Calculated properties

GW (G0W0@PBE) predicts that cubic PbTiO3 (Pm-3m) has a calculated bandgap energy of 2.82 eV.
Experimentally, unstrained Fe (cubic) has a density of 7.87 g/cm³. PBE gives Fe (I4/mmm) (+1.6% biaxial strain in the (001) plane) an a-axis length of 2.456 Å, a length of lattice vector c of 3.640 Å, a density of 8.447 g/cc, an average distance from each atom to its closest neighbor of 2.456 Å, a min. Fe–1NN distance of 2.456 Å and a distance from iron to the furthest atom in its first coordination sphere of 2.516 Å.
PBE gives NbW₆ (C2/m) (+3% biaxial strain in the (001) plane, other dimensions held) (remark: doubtful) a strain energy of 54.44 meV atom⁻¹.
r2SCAN gives Pb2SbTaO6 (P4/mmm) a volume of 14.3 Å^3/atom.
TPSS gives In₄N₃As (Pmm2) a volume of 18.6 Å^3/atom.
GFN1-xTB (tight binding) gives α-Si₃N₄ (-3% biaxial strain in the (0001) plane) (remark: doubtful) a directionally averaged hole effective mass (harmonic mean) of 2.598 m0.
PET-OMat-S (machine-learned potential) gives ordered W₀.₅Mo₀.₅Si₂ (P2) a bulk modulus K of 205 GPa.
r2SCAN predicts that Sc4Te (P-421c) has a DOS near EF (about ±0.2 eV) of 0.860 states/eV per atom.
PBEsol predicts that HfZrSi2O8 (I-4m2) (-1.5% biaxial strain in the (110) plane) has a strain component in the direction normal to (110) of 1.791 %.
PBEsol gives ordered Sc₀.₈Al₀.₂N (I4/mmm) (at 5 GPa) a calculated bandgap energy of 0.00 eV.
PBE gives SnSi₂Ge₃ (I-4m2) (+2.4% shear strain between [100] and [001]) a strain energy of 2.347 meV atom⁻¹ and a τ_shear of 1.277 GPa.
PBE predicts that ordered Ga₀.₅Al₀.₅N (P3m1) (-1.5% biaxial strain in the (0001) plane) has a strain energy of 7.048 meV atom⁻¹ and an average in-plane stress (tensile positive) of -6.752 GPa.
PET-OMAD-S (machine-learned potential) gives LiAsF₆ (R-3) (-2% uniaxial strain along [11-20]) a strain energy of 0.431 meV atom⁻¹ and a uniaxial stress (tension positive) of -0.581 GPa.
LAK predicts that LaTiO₂Te (P4/mmm) has a DOS near EF (about ±0.2 eV) of 0.351 states/eV per atom and a spin polarisation of the electronic states near the Fermi level of 61.78 %.
PBE gives PtCu2 (P-3m1) (+0.5% biaxial strain in the (0001) plane) a volume of 13.5 Å^3/atom.
PBE predicts that SnGeSc₄Te₈ (C222) (+3% biaxial strain in the (001) plane, other dimensions held) (remark: doubtful) has a strain energy of 15.61 meV atom⁻¹.